Computed values

monoclinic CdIn5Ga2As6Sb2 (space group Cm, no. 8), two solute atoms far from each other / r2SCAN-L (remark: doubtful: it includes the strain energy of another functional's geometry) / pair interaction energy E_int (negative values indicate attraction): 0.006 eV
monoclinic WSi7GeC7 (space group Cm, no. 8), two solute atoms far from each other / HSE06 (remark: doubtful: it includes the strain energy of another functional's geometry) / pair interaction energy E_int (negative values indicate attraction): -1.036 eV
monoclinic Au9Cu8Ag (space group C2/m, no. 12), dopant pair: middle / MACE-MPA-0 (machine-learned potential) / pair interaction energy E_int (negative values indicate attraction): -0.058 eV
monoclinic LuCd8S9 (space group Cm, no. 8), small pair separation / r2SCAN+D4 (remark: doubtful) / pair interaction energy E_int (negative values indicate attraction): 0.403 eV